First-principles data

Sb4Te2S [R-3m] was studied in r²SCAN+rVV10, where its C_abs/V of a small sphere in water (400–700 nm) equals 7.3 μm²/μm³ and its C_abs/V of a small sphere in water (700–1350 nm) equals 2.0 μm²/μm³.
K3Tl3ZnF8 [R-3m] was studied in r²SCAN shifted to the HSE06 gap, where its lowest photon energy with direct absorption coefficient α_dir ≥ 1 μm⁻¹ equals 4.73 eV, its calculated blueshift of the absorption onset from the bandgap equals 0.02 eV, its lowest photon energy with direct absorption coefficient α_dir ≥ 10 μm⁻¹ equals 4.76 eV, its α at 589 nm (direct transitions only) equals 0.00 per μm and its ideal solar conversion efficiency of a 0.5 micron thick PV cell without phonon-assisted absorption equals 0.0 %.
W4PCl11 [P1] was studied in HSE, where its highest W on-site moment magnitude within atom-centered spheres equals 1.54 Bohr magnetons.
Within r²SCAN+rVV10, C6H6Cl2FeN2S2 [C2/c] is found to have an electric field gradient (EFG) V_zz at iron nuclei of 22.2 ×10²¹ V/m², an EFG asymmetry parameter η at the Fe site of 0.39, an electric field gradient (EFG) V_zz at nitrogen nuclei of -6.03 ×10²¹ V/m², an EFG asymmetry parameter η at the N site of 0.08, an absolute value of eQV_zz/h at the nitrogen nucleus of 2.98 MHz and a highest N NQR frequency of 2.29 MHz.
Within r²SCAN, BaIn2Sn3 [P6/mmm] is found to have a DOS at the Fermi level (SOC included) of 0.51 per eV per atom.
P4S7 [P21/c] was studied in r²SCAN+rVV10, where its E_above_hull equals 0.0 meV/atom, its atomisation energy per atom equals 3.47 eV per atom and its density equals 2.21 g/cm³. When it is measured, the density is 2.19 g/cm³ (monoclinic, 290 K).
Mo9O25 [Pc] was studied in r²SCAN+U, where its m_e* along a equals 1.1 m₀, its effective electron mass in the b direction equals 1.6 m₀ and its out-of-plane (⊥ ab) electron effective mass m* equals 25 m₀.
Within r²SCAN, BaOsF6 [R-3] is found to have a mean Bader charge on barium atoms of 1.79 e, a mean Bader charge on osmium atoms of 2.34 e and a mean Bader charge on fluorine atoms of -0.69 e.
Au2MnGe [Pmma] was studied in r²SCAN, where its density of states at the Fermi level equals 0.35 per eV per atom.
Within r²SCAN, Fe2ZnC [R-3m] is found to have a ΔH_f of 0.17 eV per atom.
Within HSE, C7H14Br2O3 [Pmn21] is found to have a calculated band gap of 5.68 eV.
HfRh4Zn2Al [P4/mmm] was studied in r²SCAN, where its volume equals 14.2 Å³/atom.